Calculated properties

Crystal  Symmetry  Case  Theory  Result
MnZnSe2  Cm  -  DFT-PBEsol  maximum site-projected spin moment 3.971 Bohr magnetons
Cd2SSe  P4/mmm  at 8 GPa  PBE+D3  DOS within ~0.2 eV of EF 0.096 states/eV per atom
MnFePtNi  Pmmm  -  DFT-PBEsol  E_f -0.17 eV/atom
TaCuAl  Amm2  -  DFT (r2SCAN)  average volume per atom 14.4 Å³/atom